DFT results

When the reaction Rh(acac)(cod)(g) + 1/2 CH3OH(g) → Rh(s) + cod(g) + Hacac(g) + 1/2 HCHO(g) (Hacac: acetylacetone (enol), acac: acetylacetonate, cod: 1,5-cyclooctadiene) is calculated with ωB97M-V with measured sublimation enthalpies (remark: this method missed its lab check), the enthalpy change of the reaction at 298 K is -0.03 eV.

We ran ωB97M-V with measured sublimation enthalpies on the reaction Ni(CH2CHCH2)2(g) + 12 O3(g) → Ni(s) + 6 CO2(g) + 5 H2(g) + 12 O2(g) (remark: this method missed its lab check) and found that its enthalpy change of the reaction at 298 K is -49.13 eV.

We ran ωB97M-V with measured sublimation enthalpies on the reaction Mo(CH2CHCHCH2)3(g) + 2 (CH3)3CNH2(g) → Mo(s) + 2 CH3C(CH2)CH3(g) + 4 CH3CHCH2(g) + N2(g) (remark: this method missed its lab check) and found that its enthalpy change of the reaction at 298 K is -1.18 eV.

We ran ωB97M(2) with measured sublimation enthalpies on the reaction Ir(MeCp)(chd)(g) + 6 NH3(g) → Ir(s) + C6H6(g) + 6 HCN(g) + 21/2 H2(g) (chd: 1,3-cyclohexadiene) (remark: the same calculation in ωB97M-V missed its lab check) and found that its enthalpy change of the reaction at 298 K is 10.74 eV.

When the reaction TiCl4(g) + 6 SiH2I2(g) → TiSi2(s) + 4 SiClI3(g) + 6 H2(g) is calculated with ωB97M(2) with measured sublimation enthalpies and rev-vdW-DF2's formation energy of the solid (remark: the same calculation in ωB97M-V missed its lab check), the enthalpy change of the reaction at 298 K is -0.87 eV.